Computed values

1. WN$_2$ (Fd-3m), negative charge carriers (e⁻): r2SCAN with spin–orbit coupling (remark: The undoped crystal's own electrons and holes change the coefficient by 10 μV/K or more up to 10¹⁸ per cm³ at 900 K, and the second set's often at heavier doping and lower temperature too. Those values hang on the gap, and on giving electrons and holes the same relaxation time. r2SCAN usually makes a gap too narrow. HSE06 gives these bands a gap of 1.36 eV) 900 K Seebeck coefficient when doped to 1e+18 carriers per cubic centimeter -407 μV/K, 900 K Seebeck coefficient when doped to 1e+19 carriers per cubic centimeter -320 μV/K, 900 K Seebeck coefficient when doped to 1e+20 carriers per cubic centimeter -148 μV/K
2. Sr$_5$P$_3$F (P6$_3$/mcm): r2SCAN and r2SCAN+rVV10 (remark: has imaginary modes) ε$_s$ 40.4
3. MgAgAs-type ScAuSn, holes: HSE06 with spin–orbit coupling 300 K Seebeck coefficient when doped to 1e+18 carriers per cubic centimeter 140 μV/K, 300 K Seebeck coefficient when doped to 1e+19 carriers per cubic centimeter 259 μV/K, 300 K Seebeck coefficient when doped to 1e+20 carriers per cubic centimeter 104 μV/K, 300 K Seebeck coefficient when doped to 1e+21 carriers per cubic centimeter 26 μV/K
4. Ba4SrSn5O15 (P4/mmm): r2SCAN with spin–orbit coupling undoped Seebeck coefficient at 900 K in the density-of-states scattering model -861 μV/K